Computed values

optB88-vdW//r2SCAN+rVV10 gives the reaction Hf(OtBu)4 → Hf(OtBu)3* + OtBu* (Hf(OtBu)4 = tetrakis(tert-butoxo)hafnium) at a full inhibitor layer of acetylacetone (enol) (bound by Hacac → C5H7O2* + ½ H2; 2.5 per nm²) on bare Ru(0001) (1.57 nm² cell) (remark: not checked against measurements; the inhibitors move aside, over an unknown barrier) a reaction energy from the separated reactants to the adsorbed products of -0.16 eV.
rev-vdW-DF2//r2SCAN+rVV10 predicts that the etch step (*O)3Hf(OH) + HCl(g) → (*O)3HfCl + H2O(g) (HCl replacing OH; Hf in place of the reacting Si atom) on α-cristobalite SiO$_2$(101) slab terminated by 4.9 single Si–OH groups per nm² of surface (1.63 nm² surface cell) (remark: not checked against measurements) has an energy of the separated products relative to the separated reactants of -0.33 eV, a reaction energy ΔE$_r$ (free reactants to adsorbed products, desorption excluded) of -0.93 eV and an energy required to desorb the volatile reaction product of 0.60 eV.
r2SCAN+rVV10//rev-vdW-DF2 gives the reaction Mo(C6H6)2* + O* → Mo(C6H6)* + cyclo[CH(O)CHCHCHCHCH]* on Mo(110) (remark: this method puts whole depositions too far uphill) a ΔE$_{rxn}$ (species adsorbed separately) of -1.69 eV.